Simulation summary

r²SCAN gives K<sub>2</sub>MnCl<sub>6</sub> (Fm-3m, no. 225) a calculated minimum vertical gap between the valence and conduction bands of 1.43 eV.